compound & space group & system & theory & remark & result \\
\hline
bixbyite In2O3 & Ia-3 & C on O's site next to Sn on In's site, charge 0, spin 1/2, on the In site with 6 O at a mean 2.18 Å, about C1 symmetry, nucleus: O with 4 In at 2.12 to 2.32 Å, 2.98 Å from the atom with the most spin & PBEsol on HSE06 geometries & - & ¹⁷O isotropic hyperfine coupling constant -16.7 MHz; ¹⁷O anisotropic HFCC A_aniso (A∥ = A_iso + 2A_aniso) -9.42 MHz; quadrupolar coupling constant χ of oxygen-17 3.09 MHz; atomic spin population (Voronoi partitioning) 0.056 electrons \\
amorphous In-Ga-Zn oxide (In:Ga:Zn = 1:3:6) & - & Zn atom (bonded to 4 O; 2.06 Å from the defect) at an O vacancy holding two H (charge +2; as one H on metal and a hydroxyl; the missing O was bonded to 1 Ga and 3 Zn; nearest metals Ga at 1.6 Å, Zn at 2.1 Å, Zn at 2.1 Å, Zn at 2.6 Å and In at 3.4 Å) & DFT-r2SCAN & such values missed their lab check; a learned potential made the glass & ⁶⁷Zn quadrupole coupling constant (C_Q) -19.7 MHz; η_Q 0.81 \\
amorphous gallium zinc oxide with an atomic Ga:Zn ratio of 1:1 & - & Ga atom (neighbours O at 1.75, 1.76 and 1.79 Å; nearest metal Ga at 2.95 Å; 2.86 Å from the defect) at an O vacancy (charge +2; the missing O was bonded to 2 Ga and 1 Zn; nearest metals Zn at 2.0 Å, Ga at 2.2 Å, Ga at 2.9 Å, Zn at 3.3 Å and Ga at 3.5 Å) & LAK ΔSCF on r2SCAN geometries & not checked against measurements; a learned potential made the glass; without the cell's charged background, about 0.2 eV higher per unit of positive charge & ΔBE(Ga 2p) relative to the Ga mean in the defect-free film 1.06 eV \\
P adatom on Al-terminated NiAl(100) & - & - & RPBE//rev-vdW-DF2 & the same calculation in rev-vdW-DF2 missed its lab check & ΔE_f [PH3(g)/H2(g) reference] -1.74 eV \\
amorphous indium gallium oxide with an atomic In:Ga ratio of 1:5 & - & O atom (bonded to 3 Ga; 3.51 Å from the defect) at interstitial H (charge +1; as a hydroxyl; nearest metals Ga at 2.4 Å, Ga at 2.5 Å, Ga at 2.7 Å, Ga at 2.7 Å and In at 3.5 Å) & DFT-r2SCAN & such values missed their lab check; a learned potential made the glass; includes a lasting rearrangement of the glass & ¹⁷O NMR quadrupolar coupling parameter C_Q 5.04 MHz; η_Q 0.76 \\
cyclo[CH2CH2CH2CH2CH2CH]* on Al/Ru-terminated RuAl(110) & - & - & optB88-vdW//rev-vdW-DF2 & the same calculation in rev-vdW-DF2 missed its lab check & ΔE_f [CH4(g)/H2(g) reference] 3.92 eV \\
β-Si3N4(0001) with 6.0 NH2 and 6.0 NH per nm² & - & etch step (*N)Si(OH)3 + H2O(g) → *NH + Si(OH)4(g) (H2O breaking the last Si-N back bond, with a neighbouring group of the surface as the proton's relay; once the site has reacted with 2 H2O), 1.50 nm² cell & r2SCAN+rVV10 & this method missed its lab check on barriers; a lower path may exist & activation energy E_a with respect to the adsorbed reactant state 1.85 eV; TS energy relative to isolated reactants 1.19 eV; reverse barrier height measured from the adsorbed product state 2.40 eV \\
N on O's site in amorphous Ga-Zn oxide (Ga:Zn = 1:2) & - & at an O site originally bonded to Ga at 1.86 Å, Ga at 1.88 Å, Zn at 1.96 Å & DFT-r2SCAN & a learned potential made the glass; not checked against measurements, and a related check on crystals missed; one site in one model & O vacancy filling energy relative to ½N2 (q = 0 empty, q = -1 filled, E_F at the CBM, negative if exothermic) -0.72 eV; O vacancy filling energy relative to ½N2 (q = +2 empty, q = -1 filled, E_F at the CBM, negative if exothermic) -1.21 eV \\